{"formula": "oxygen vacancy, low-density amorphous InGaZnO4, 4.75 g/cc", "case": "168-atom sample no. 6, Fermi level at the conduction band minimum, against ½O2", "xc": "HISS", "remark": "a learned potential made the glass; not checked against measurements", "formation energy of the most stable site plus percolation barrier for migration, charge +2 [eV]": 5.45}